First-principles data

| Formula | Case | Functional | Remark | Energy change on segregation from an interstitial site in bulk WSi2 (negative if energetically favourable) [eV] |
|---|---|---|---|---|
| interstitial F at the (211) twin boundary in C11b WSi2 | most stable interstitial site, one solute atom per 0.85 nm² | r2SCAN meta-GGA | not checked against measurements | -3.26 |